DFT results

Crystal  Symmetry  System  Functional  Result
HgTe2Tl2  No. 55  -  DFT-HSE06  calculated E_g (direct) 0.81 eV
Au2PdTe6  No. 162  (11-20) facet  r²SCAN+rVV10  workfunction 4.74 eV
Ag2SSnTe3Zn  No. 8  -  r²SCAN+rVV10  mass density 5.82 g cm⁻³; energy relative to the most stable decomposition products 100 meV/atom; atomization energy per atom 3.02 eV atom⁻¹; density of states at the Fermi energy 0.01 per eV per atom
Sn2Y  No. 63  (101) facet  DFT-r2SCAN  workfunction 3.82 eV